Calculated properties

B4O8Te (space group C2/c) | r²SCAN shifted to the HSE06 gap | long-wavelength limit of the optical refractive index n∞ 1.91 | clamped-ion dielectric permittivity ε(∞) 3.64 | n(589 nm) 1.94 | static electronic birefringence 0.132 | birefringence at 589 nm 0.145 | Abbe number 42
I6K3LiTl2 (space group C2/m) | r²SCAN+rVV10 | formation energy per atom -1.28 eV per atom